DFT results

NOF3 (Cc) / the Bethe-Salpeter equation for an X-ray absorption spectrum (on r2SCAN's bands) / BSE-calculated cross-section σ at the first peak of the fluorine K-edge NEXAFS spectrum 4.45 Mb
ClO3F (R3m) / the Bethe-Salpeter equation for an X-ray absorption spectrum (on r2SCAN's bands) / BSE-calculated cross-section σ at the first peak of the fluorine K-edge NEXAFS spectrum 3.76 Mb
NF$_3$ (P-3, no. 147) / the Bethe-Salpeter equation for an X-ray absorption spectrum (on r2SCAN's bands) / BSE-calculated cross-section σ at the first peak of the fluorine K-edge NEXAFS spectrum 4.80 Mb
SiF (P-3m1, no. 164) / the Bethe-Salpeter equation for an X-ray absorption spectrum (on r2SCAN's bands) / BSE-calculated cross-section σ at the first peak of the fluorine K-edge NEXAFS spectrum 0.54 Mb